Simulation summary

Formula	Case	Functional	Remark	Isotropic ¹⁴N hfcc [MHz]	Dipolar hyperfine coupling T of ¹⁴N (A∥ = A_iso + 2T) [MHz]	¹⁴N NQCC [MHz]	Voronoi atomic spin population ρ [electrons]
aluminium nitride	substitutional Ga impurity at the Al site complexed with H in an interstitial position (Ga_Al–Hᵢ), charge 0, spin 1/2, about Cs symmetry, nucleus: N with 4 Al at 1.88 to 1.93 Å and 1 H at 2.11 Å, 2.11 Å from the atom with the most spin	PBEsol on HSE06 geometries	this charge is never the stable one	11.1	3.45	0.20	0.065